Computed values

At the MACE-MPA-0 (machine-learned potential) level, Mn$_{2}$CoNi$_{12}$ intermetallic (C2/m, monoclinic) shows a bulk elastic modulus of 176 GPa.

At the r2SCAN level, Co substituting for Pt (next to 4 Cu and 8 Pt) in Pt6CuSb (P4/mmm) (1 in 24) (remark: doubtful) shows a net spin magnetisation per cell of 3.384 μB.